First-principles data

Calculations on a Ga atom (neighbours O at 1.84, 1.91 and 1.96 Å; H at 1.56 Å; nearest metal Zn at 3.02 Å; 1.56 Å from the defect) at interstitial H (charge -1; as H on metal; nearest metals Ga at 1.6 Å, Zn at 2.5 Å, Zn at 2.8 Å, Ga at 3.1 Å and Ga at 3.2 Å) in amorphous InGaZnO4 (cooled at 270 K/ps) with HSE06 on r2SCAN geometries (remark: such values missed their lab check; a learned potential made the glass; usually not the lowest form at this charge) yield a ⁷¹Ga NMR quadrupolar coupling parameter C_Q of -30.1 MHz and a ηQ of 0.18.